At the r2SCAN+U level, CrAl₃O₆ in P1̄, triclinic shows a crystallographic density D_x of 4.31 g/cm³ and an E_compound − E_competing phases of 14 meV/atom.
According to r2SCAN+U, CoCu₄O₅ in C2/c, monoclinic has a crystallographic density D_x of 6.01 g/cm³.
At the r2SCAN level, Al₃Ni₅ in Im3̄m, cubic shows a crystallographic density D_x of 6.85 g/cm³, an E_compound − E_competing phases of 39 meV/atom, an atomisation energy per atom of 4.78 eV/atom and a density of states at the Fermi level of 0.50 per eV per atom. In the lab, Al3Ni5 (Cmmm) shows a density of 6.7 g/cm³.
At the r2SCAN level, Pt₂Ni₃Co₃ in R3̄m, rhombohedral shows a crystallographic density D_x of 12.89 g/cm³, an atomisation energy per atom of 5.02 eV/atom and a density of states at the Fermi level of 0.844 per eV per atom.
According to r2SCAN, Sc2NiRh5B2 in P4/mbm has a crystallographic density D_x of 8.81 g/cm³, an E_compound − E_competing phases of 17 meV/atom, an atomisation energy per atom of 5.98 eV/atom and a density of states at the Fermi level of 0.47 per eV per atom.
According to PBE, MnFeIrPt in P4mm has a crystallographic density D_x of 14.92 g/cm³, an E_compound − E_competing phases of 43 meV/atom, an atomisation energy per atom of 5.67 eV/atom and a density of states at the Fermi level of 0.60 per eV per atom.
At the PBE level, VK₃Se₄ in I4̄3m, cubic shows a crystallographic density D_x of 3.10 g/cm³, an E_compound − E_competing phases of -95 meV/atom and an atomisation energy per atom of 3.34 eV/atom.
According to r2SCAN+U, Mn₂Ni₇CuO₁₀ in C2/m, monoclinic has a crystallographic density D_x of 6.48 g/cm³.
According to r2SCAN, V₃O₇ in P1, triclinic has a crystallographic density D_x of 3.50 g/cm³, an E_compound − E_competing phases of 15 meV/atom and an atomisation energy per atom of 5.90 eV/atom. Measurements on V3O7 (C2/c) find a density of 3.58 g/cm³.
At the r2SCAN level, Li₈Sb₂O₁₀ in Pc, monoclinic shows a crystallographic density D_x of 4.17 g/cm³ and an E_compound − E_competing phases of 21 meV/atom.
At the r2SCAN level, Al₂ZnCo in P2₁/c, monoclinic (NM calculation) shows a crystallographic density D_x of 4.91 g/cm³, an atomisation energy per atom of 3.55 eV/atom and a density of states at the Fermi level of 0.156 per eV per atom.
According to r2SCAN+U, K2V3O5 in Cm has a crystallographic density D_x of 4.34 g/cm³, an E_compound − E_competing phases of 45 meV/atom and a density of states at the Fermi level of 0.14 per eV per atom.
According to r2SCAN, CdGeO₃ in P4₁, tetragonal has a crystallographic density D_x of 3.98 g/cm³, an E_compound − E_competing phases of 91 meV/atom and an atomisation energy per atom of 4.25 eV/atom. Experimentally, CdGeO3 (diopside type, C2/c) has a density of 5.7 g/cm³ (direct density measurement).
According to r2SCAN, Al₂Fe₁₅Th₂ in R3̄m, rhombohedral has a crystallographic density D_x of 8.26 g/cm³, an E_compound − E_competing phases of 51 meV/atom, an atomisation energy per atom of 4.72 eV/atom and a density of states at the Fermi level of 0.76 per eV per atom.
At the r2SCAN level, GaNi₂Mn₃ in Pmmm, orthorhombic shows a crystallographic density D_x of 7.46 g/cm³, an E_compound − E_competing phases of 44 meV/atom, an atomisation energy per atom of 3.88 eV/atom and a density of states at the Fermi level of 0.47 per eV per atom.
At the r2SCAN level, PtIrBaGe₂ in P4/nmm, tetragonal shows a crystallographic density D_x of 10.16 g/cm³, an atomisation energy per atom of 5.24 eV/atom and a density of states at the Fermi level of 0.36 per eV per atom.
According to r2SCAN+rVV10, NaMn2AlO6 in Cmcm has a crystallographic density D_x of 3.68 g/cm³, an E_compound − E_competing phases of 13 meV/atom and an atomisation energy per atom of 5.29 eV/atom.
At the r2SCAN level, CaAgPb in Pnma shows a crystallographic density D_x of 7.60 g/cm³, an E_compound − E_competing phases of 21 meV/atom, an atomisation energy per atom of 3.04 eV/atom and a density of states at the Fermi level of 0.38 per eV per atom.
At the r2SCAN level, MnZnN₂ in P1, triclinic shows a crystallographic density D_x of 5.51 g/cm³, an atomisation energy per atom of 3.79 eV/atom and a density of states at the Fermi level of 0.141 per eV per atom.
According to PBE, BeCr₄B₃ in Imm2, orthorhombic (NM calculation) has a crystallographic density D_x of 6.03 g/cm³, an atomisation energy per atom of 5.28 eV/atom and a density of states at the Fermi level of 0.54 per eV per atom.
At the r2SCAN level, NbRbF₆ in R3̄, rhombohedral shows a crystallographic density D_x of 3.75 g/cm³ and an atomisation energy per atom of 4.97 eV/atom.
According to r2SCAN+rVV10, Eu₃Si₂Se₆ in C2/m, monoclinic has a crystallographic density D_x of 5.04 g/cm³, an E_compound − E_competing phases of 101 meV/atom and an atomisation energy per atom of 4.45 eV/atom.
At the r2SCAN+U level, MnNi₂O₄ in Cmmm, orthorhombic shows a crystallographic density D_x of 5.51 g/cm³ and an E_compound − E_competing phases of 23 meV/atom.
According to PBE, IrMn₃Si in P2₁3, cubic has a crystallographic density D_x of 9.70 g/cm³, an E_compound − E_competing phases of 73 meV/atom, an atomisation energy per atom of 5.00 eV/atom and a density of states at the Fermi level of 0.81 per eV per atom.
At the r2SCAN level, Ca2MgWO6 in I4/m shows a crystallographic density D_x of 5.51 g/cm³ and an atomisation energy per atom of 6.07 eV/atom.
According to r2SCAN, Sn₂Au₂Sr in P4/nmm, tetragonal has a crystallographic density D_x of 9.48 g/cm³, an E_compound − E_competing phases of -39 meV/atom, an atomisation energy per atom of 3.62 eV/atom and a density of states at the Fermi level of 0.36 per eV per atom.
At the r2SCAN+rVV10 level, LiClO₄·H₂O in P1, triclinic shows a crystallographic density D_x of 1.93 g/cm³, an E_compound − E_competing phases of 67 meV/atom and an atomisation energy per atom of 3.23 eV/atom.
According to r2SCAN+rVV10, BiSrLi in Pnma, orthorhombic has a crystallographic density D_x of 5.88 g/cm³, an E_compound − E_competing phases of -84 meV/atom and an atomisation energy per atom of 3.05 eV/atom.
According to r2SCAN, Ag₃F₈ in P2₁/c, monoclinic has a crystallographic density D_x of 5.29 g/cm³, an E_compound − E_competing phases of -5 meV/atom and an atomisation energy per atom of 2.65 eV/atom.
At the r2SCAN level, RhNb3S6 in P6322 shows a crystallographic density D_x of 5.46 g/cm³, an atomisation energy per atom of 5.44 eV/atom and a density of states at the Fermi level of 0.293 per eV per atom.
At the r2SCAN+D4 level, β-ZrNCl shows a crystallographic density D_x of 4.45 g/cm³ and an E_compound − E_competing phases of -189 meV/atom.
According to PBE, Al₂NiSc in Cmcm, orthorhombic has a crystallographic density D_x of 4.08 g/cm³, an E_compound − E_competing phases of -50 meV/atom, an atomisation energy per atom of 4.59 eV/atom and a density of states at the Fermi level of 0.45 per eV per atom.